We ran PBE on MoTaSTe$_3$ in P3m1 and found that its mean density of states in a window of roughly ±0.2 eV centred on E$_F$ is 0.603 states/eV per atom.
We ran PBEsol on Ti$_3$Mn in Cmmm and found that its mean density of states in a window of roughly ±0.2 eV centred on E$_F$ is 1.483 states/eV per atom and its Fermi velocity averaged over the Fermi surface is 2.245 10⁵ m/s.
When B27-TiB (biaxial ε$_∥$ = +1%, (100) plane) is calculated with PBE, the mean density of states in a window of roughly ±0.2 eV centred on E$_F$ is 0.527 states/eV per atom, the strain-induced change in total energy is 3.080 meV atom⁻¹ and the direction-averaged in-plane stress σ$_{ip}$ (positive for tension) is 4.538 GPa.
When Co$_3$Pt$_3$Ni$_2$ in Pmm2 is calculated with LAK, the mean density of states in a window of roughly ±0.2 eV centred on E$_F$ is 0.825 states/eV per atom, the spin polarisation of the electronic states near the Fermi level is -69.24 % and the largest single-site spin moment (m$_{max}$) is 2.174 Bohr magnetons.
When NiZnInSb in P3m1 (+1.5% biaxial strain in the (0001) plane, other dimensions held) is calculated with PBE, the mean density of states in a window of roughly ±0.2 eV centred on E$_F$ is 0.408 states/eV per atom, the Fermi velocity averaged over the Fermi surface is 7.480 10⁵ m/s, the strain-induced change in total energy is 4.439 meV atom⁻¹ and the direction-averaged in-plane stress σ$_{ip}$ (positive for tension) is 2.386 GPa.
We ran PBEsol on Heusler Ru$_2$FeSn and found that its mean density of states in a window of roughly ±0.2 eV centred on E$_F$ is 0.654 states/eV per atom, its Fermi velocity averaged over the Fermi surface is 3.414 10⁵ m/s, its spin polarisation of the electronic states near the Fermi level is 56.64 %, its arithmetic mean of the Voigt and Reuss shear moduli is 95.52 GPa, its aggregate Young's modulus Y (VRH) is 251.0 GPa and its elastic stiffness c11 is 319.4 GPa.
When RuCuGa$_4$ in Pmmm (biaxial ε$_∥$ = +1.5%, (001) plane) is calculated with PBE+rVV10L, the mean density of states in a window of roughly ±0.2 eV centred on E$_F$ is 0.363 states/eV per atom.
When CaZn$_2$NSb in Pmmm is calculated with LAK, the mean density of states in a window of roughly ±0.2 eV centred on E$_F$ is 0.242 states/eV per atom.
When ScBN$_2$ in Aem2 is calculated with LDA, the mean density of states in a window of roughly ±0.2 eV centred on E$_F$ is 0.049 states/eV per atom.
When Ru$_2$B$_3$ in P6$_3$/mmc (biaxial ε$_∥$ = -0.5%, (0001) plane) is calculated with PBEsol, the mean density of states in a window of roughly ±0.2 eV centred on E$_F$ is 0.205 states/eV per atom, the strain-induced change in total energy is 0.900 meV atom⁻¹ and the direction-averaged in-plane stress σ$_{ip}$ (positive for tension) is -3.265 GPa.
When AgCuS in P4/nmm (at 12 GPa) is calculated with PBE (remark: doubtful), the mean density of states in a window of roughly ±0.2 eV centred on E$_F$ is 0.066 states/eV per atom.
When HfWN$_2$ in P4/mmm is calculated with PBEsol, the mean density of states in a window of roughly ±0.2 eV centred on E$_F$ is 0.532 states/eV per atom and the Fermi velocity averaged over the Fermi surface is 6.303 10⁵ m/s.
We ran PBEsol on La$_2$BiAlO$_6$ in P4/mmm (remark: doubtful) and found that its mean density of states in a window of roughly ±0.2 eV centred on E$_F$ is 0.349 states/eV per atom.
We ran LDA on In$_2$Cu in Fm-3m (at 20 GPa, starting from the Fm-3m structure) and found that its mean density of states in a window of roughly ±0.2 eV centred on E$_F$ is 0.268 states/eV per atom and its Fermi velocity averaged over the Fermi surface is 13.43 10⁵ m/s.
When LaZn$_2$ in Imma is calculated with r2SCAN, the mean density of states in a window of roughly ±0.2 eV centred on E$_F$ is 0.796 states/eV per atom.
We ran revPBE on Pd2SnGe in Pmn21 (-3% uniaxial strain along [100], other dimensions held) and found that its mean density of states in a window of roughly ±0.2 eV centred on E$_F$ is 0.241 states/eV per atom.